Calculated properties

Within r²SCAN, K$_2$Na$_2$VMo$_3$O$_{12}$ [Cc] is found to have a mass density of 3.65 g/cm^3, an energy relative to the most stable decomposition products of 25 meV per atom and an atomization energy per atom of 5.25 eV/atom.
FeP$_3$N$_6$ [P1] was studied in r2SCAN+rVV10, where its maximum local magnetic moment equals 3.58 Bohr magnetons, its saturation magnetisation μ_0M_s equals 0.00 T and its ferromagnetic stabilization energy relative to the lowest competing magnetic order equals -39 meV per magnetic atom.
CsZnBi [Cmcm] was studied in r²SCAN, where its mean atomic volume equals 46 Å^3/atom.
Within r²SCAN, Cu$_2$IrO$_4$ [P2$_1$] is found to have a formation energy from the elements of -0.8 eV/atom.
Li$_2$FeF$_4$ [P2$_1$/c] was studied in r2SCAN+U, where its calculated E$_g$^dir equals 3.63 eV.
PrNd$_3$ [I4/mmm] was studied in r²SCAN (remark: 4f moments left out), where its total magnetic moment per atom equals 0.0 Bohr magnetons per atom.
AuTaSbS$_5$ [Pm] was studied in r2SCAN+rVV10, where its total magnetic moment per atom equals 0.0 Bohr magnetons per atom.
GeV$_2$S$_4$ [P$\bar{3}$m1] was studied in r²SCAN, where its total magnetic moment per atom equals 0.0 Bohr magnetons per atom.
CrRuAl3 [Cmcm] was studied in r²SCAN, where its mean atomic volume equals 14 Å^3/atom.
Within r²SCAN, AgCuPdO2 [P2] is found to have a mean atomic volume of 13 Å^3/atom.
AlGe$_3$N$_5$ [P6$_3$/mmc] was studied in r²SCAN, where its total magnetic moment per atom equals 0.0 Bohr magnetons per atom.
Within HSE06, ScOsO$_4$ [P$\bar{4}$2$_1$m] is found to have a calculated E$_{gap}$ of 1.6 eV.
SrY$_2$NiO$_5$ [P2$_1$2$_1$2$_1$] was studied in r2SCAN+U, where its total magnetic moment per atom equals 0.0 Bohr magnetons per atom.
Mg$_3$O$_2$(SeO$_3$) [P$\bar{1}$] was studied in r2SCAN+rVV10, where its mass density equals 4.07 g/cm^3, its energy relative to the most stable decomposition products equals 71 meV per atom and its atomization energy per atom equals 4.78 eV/atom.
Within r²SCAN, LuFe12B6 [R-3m] is found to have a formation energy from the elements of -0.2 eV/atom.
Within r²SCAN, Nb$_3$V$_2$Ge [C2] is found to have a mass density of 7.90 g/cm^3 and a DOS at the Fermi level of 0.95 per eV per atom.